Calculated properties

- bare monoclinic HfO2(001), surface Hf atom (bonded to 6 O; 0.8 Å below the adsorbate-free surface's top heavy atom) beside intact adsorbed SiMe3(NHSiMe3), coverage 0.95 per nm²: HSE06 ΔSCF on r2SCAN+rVV10 geometries (remark: its lab check passed, but had no case like this; the surface is metastable, as it has a lower form; at best metastable, as a reacted form is lower; a bond of the surface opens; less sure for a transition metal in a compound) Hf 4f7/2 chemical shift referenced to the substrate's own Hf 4f7/2 line -0.26 eV